When a Na substitutional (Na_C) in diamond (C) (charge -2, spin 1/2, about C3v symmetry, nucleus: C with 4 C at 1.52 to 1.54 Å, 3.63 Å from the atom with the most spin, mean of 3 alike) is calculated with PBEsol on HSE06 geometries (remark: not a gapped ground state in this method), the isotropic HFCC for ¹³C is 6.12 MHz, the dipolar ¹³C hyperfine coupling constant T (A∥ = a_iso + 2T) is 0.93 MHz and the ∫(ρ↑ − ρ↓) dV over the atom's Voronoi cell is 0.007 electrons.
When a substitutional W impurity at the Si site (W_Si) in 3C-SiC (3C polytype, charge +1, spin 1/2, about D2d symmetry, nucleus: C with 4 Si at 1.87 to 1.89 Å, 4.77 Å from the atom with the most spin, mean of 8 alike) is calculated with r2SCAN on HSE06 geometries (remark: in a test radical the isotropic part was over 25% off the all-electron value), the isotropic HFCC for ¹³C is 4.31 MHz and the dipolar ¹³C hyperfine coupling constant T (A∥ = a_iso + 2T) is 0.43 MHz.